{"formula": "low quartz (silicon(IV) oxide)", "case": "(V_Si–H_i) defect complex, charge +1, C1 symmetry, local vibrational mode: the 3rd highest of 3 found about its light atoms, in a phonon gap", "xc": "DFT-r2SCAN", "remark": "its lab check passed, but had no case like this; further local modes may be missing; may depend on the cell's size and k-points", "harmonic wavenumber [cm-1]": 972, "harmonic wavenumber (D in place of the defect's H) [cm-1]": 954}
{"formula": "atomic O adsorbed on Mo(110) precovered with 5.3 Br per nm²", "case": "1.12 nm² cell", "xc": "r2SCAN+rVV10//rev-vdW-DF2", "remark": "the same calculation in rev-vdW-DF2 missed its lab check on clean surfaces", "formation energy (against H2O(g) and H2(g)) [eV]": -1.55, "change in adsorption energy from the clean surface (positive if weaker) [eV]": 0.36}
{"formula": "one Y atom on free-standing monolayer h-BN with a single B vacancy whose 3 rim atoms are replaced by O", "case": "where it lands", "xc": "r2SCAN+rVV10", "Bader charge of Y [e]": 0.63, "Hirshfeld moment of Y [μB]": 0.45, "net spin moment [μB]": 1, "shortest Y-O distance [Å]": 2.36, "shortest Y-B distance [Å]": 2.69}
{"formula": "the aqueous cleavage of the Si-N bond of Si(NHSiH3)2(NH2)-NHSiH3 (a cluster model of silicon nitride) by water", "case": "3 further explicit waters, in pure water, associative path", "xc": "PBE0-D3(BJ)/SMD//B3LYP-D4", "remark": "this method missed its lab check", "Gibbs energy of the reactant complex relative to the separated reactants (25 °C) [kJ/mol]": 5.3, "Gibbs energy of the first transition state relative to the separated reactants (Si-O forms, 25 °C) [kJ/mol]": 80.5, "Gibbs energy of the first intermediate relative to the separated reactants (adduct, 25 °C) [kJ/mol]": 3.9, "Gibbs energy of the second transition state relative to the separated reactants (2 H transfers, 25 °C) [kJ/mol]": 44.8, "Gibbs energy of the second intermediate relative to the separated reactants (adduct, 25 °C) [kJ/mol]": 24.2, "Gibbs energy of the product complex relative to the separated reactants (25 °C) [kJ/mol]": -25.1}
{"formula": "vapor-phase conversion of Co(CO)3 into CoH2(CO)3 via H2 oxidative addition", "xc": "r2SCAN-D4//ωB97X-D3(BJ)", "remark": "the same calculation in ωB97M-V missed its lab check on activation energies; a lower saddle may exist", "transition-state enthalpy at 298 K (relative to the separated reactants, doublet path, step 2 of 2) [kJ/mol]": 14.0}
{"formula": "the reaction Rh(acac)(cod)* → Rh(cyclo[CH2CH2CHCHCH2CHCHCH])(acac)* + H* on Rh(111) precovered with 5.1 H per nm²", "case": "1.57 nm² cell, acac: acetylacetonate, cod: 1,5-cyclooctadiene", "xc": "r2SCAN+rVV10//rev-vdW-DF2", "remark": "the same calculation in rev-vdW-DF2 missed its lab check on clean surfaces' barriers; any barrier to entering the layer is left out; the slab's lower magnetic state isn't used", "energy of the transition state relative to the gas-phase reactant [eV]": -2.44}
{"formula": "CH2CNHCH2/Co(0001)", "xc": "r2SCAN+rVV10//rev-vdW-DF2", "remark": "the same calculation in rev-vdW-DF2 missed its lab check", "formation energy (against CH4(g), NH3(g) and H2(g)) [eV]": 3.67}
{"formula": "β-Si3N4(0001) covered with NH2 (6.0 nm⁻²) and NH (6.0 nm⁻²)", "case": "band of the symmetric N-H stretch of weakly hydrogen-bonded NH2 bonded to Si (2 modes per cell) at the reacting site before the step N-H* + SiMe2(NMe2)2 → N-SiMe(NMe2)2* + CH4, cell area 1.5 nm²", "xc": "rev-vdW-DF2", "mean length of the stretching bonds [Å]": 1.021}